DFT results

1. Y$_{2}$Cu$_{3}$ZnAl$_{4}$ in P$\bar{4}$m2, no. 115: DFT-r2SCAN number of 4d electrons per yttrium atom in filled states 2.2, band center ε_4d − E$_{F}$ of occupied Y states -2.07 eV, number of 3d electrons per copper atom in filled states 9.7, band center ε_3d − E$_{F}$ of occupied Cu states -3.57 eV, number of 3d electrons per zinc atom in filled states 9.9, band center ε_3d − E$_{F}$ of occupied Zn states -7.61 eV
2. NaLiGa$_{3}$ in Cmcm, no. 63: DFT-r2SCAN E$_{f}$ -0.2 eV atom⁻¹
3. La$_{6}$Mg$_{23}$Ir in Fm$\bar{3}$m, no. 225: DFT-r2SCAN number of electrons outside the atoms per formula unit 1.07
4. La2Pd5Zn2 in P4/mmm: DFT-r2SCAN number of 5d electrons per lanthanum atom in filled states 2.2, band center ε_5d − E$_{F}$ of occupied La states -2.94 eV, number of 4f electrons per lanthanum atom in filled states 0.2, band center ε_4f − E$_{F}$ of occupied La states -2.36 eV, number of 4d electrons per palladium atom in filled states 9.3, band center ε_4d − E$_{F}$ of occupied Pd states -3.12 eV
5. CuMg$_{14}$NiO$_{16}$ in Pmmm, no. 47: r2SCAN+U maximum local spin magnetic moment μ$_{spin}$ within a sphere 1.65 μ_B
6. C15 ThMg$_{2}$: DFT-r2SCAN bulk elastic modulus 51 GPa
7. Bi$_{2}$ScGaO$_{6}$ in P2$_{1}$/c, no. 14: r2SCAN shifted to the HSE06 gap RI (long-wavelength limit) 2.41, high-frequency dielectric constant ε$_{∞}$ 5.80, index of refraction n for 589 nm light 2.50, zero-frequency electronic birefringence Δn(0) 0.044, birefringence (λ = 589 nm) 0.049, Abbe value 20
8. Sn$_{3}$Sb$_{2}$As in I4/mmm, no. 139, 119Sn nuclear gamma resonance (NGR) spectrum: r2SCAN+rVV10 site-averaged isomer shift δ$_{IS}$ (CaSnO$_{3}$ or SnO$_{2}$ reference) 2.52 mm/s
9. BaCdGeS4 in Fdd2: r2SCAN+rVV10 average Bader volume of Ba 26.7 Å3, average Bader volume of Cd 20.1 Å3, average Bader volume of Ge 12.7 Å3, average Bader volume of S 30.7 Å3
10. CaMgSn$_{6}$ in P4/mmm, no. 123: DFT-r2SCAN real relative permittivity (n² − k²) at 633 nm -34, imaginary part of the relative permittivity at 633 nm 18
11. LuBiO$_{3}$ in C2/c, no. 15: DFT-r2SCAN m$_{h}$ at 14° to the (100) plane normal 3.0 m₀, hole eff. mass (14° from c) 6.5 m₀, b-axis hole mass m$_{h}$,b 9.7 m₀
12. Co$_{3}$Al in Cmcm, no. 63: DFT-r2SCAN electronic density of states at the Fermi level N(E$_{F}$) 0.68 per eV per atom